formula; case; method; remark; result
Si(110) surface with H termination; reaction H* + H* → H2(g) (recombinative desorption) at two top atoms that face each other across a trough (Si-H and Ge-H), in-plane supercell area 1.25 nm²; rev-vdW-DF2//r²SCAN+rVV10; r2SCAN+rVV10 missed its lab check on barriers; "barrier height 2.00 eV; reverse activation barrier measured from the adsorbed final state 0.11 eV"
dimerized Ge(100)-(2×1) with one terminal Ge-H bond per dimer atom; etch step (*Ge)2(*GeH)GeCl + HCl(g) → (*Ge)2GeCl2 + *GeH2 (HCl breaking the Ge-Ge dimer bond), A_cell = 1.28 nm²; HSE06-D3(BJ)//r²SCAN+rVV10 with a ωB97M-V cluster correction; r2SCAN+rVV10 missed its lab check on barriers; "Ea (from the adsorbed state) 1.76 eV; relative TS energy (separated reactants = 0) 1.52 eV; back-reaction barrier 1.64 eV"
β-Si3N4(0001) with 6.0 Cl and 6.0 NH per nm²; etch step (*N)2(*NH)SiCl + H2O(g) → (*N)(*NH)SiCl(OH) + *NH (H2O breaking the Si-N back bond (to *N)), 1.50 nm² cell; HSE06-D3(BJ)//r²SCAN+rVV10 with a CCSD(T) cluster correction; r2SCAN+rVV10 missed its lab check on barriers; "Ea (from the adsorbed state) 2.52 eV; relative TS energy (separated reactants = 0) 2.38 eV; back-reaction barrier 1.76 eV"
α-cristobalite SiO2(101) surface with 4.9 OCH3 groups per nm²; etch step (*O)3Si(OCH3) + HF(g) → (*O)3SiF + CH3OH(g) (HF replacing OCH3), A_cell = 1.63 nm²; HSE06-D3(BJ)//r²SCAN+rVV10; r2SCAN+rVV10 missed its lab check on barriers; "Ea (from the adsorbed state) 1.26 eV; relative TS energy (separated reactants = 0) 0.81 eV; E(TS) − E(adsorbed products) 1.43 eV"